compound & case & functional & remark & C_Q(⁷¹Ga) [MHz] \\
\hline
glassy Ga2O3 & Ga atom (bonded to 4 O at 1.82 to 1.88 Å) (the highest in coupling of 3 such), defect-free, quenched sample 4 & HSE06 on r²SCAN geometries & such values missed their lab check; a learned potential made the glass & 14.6 \\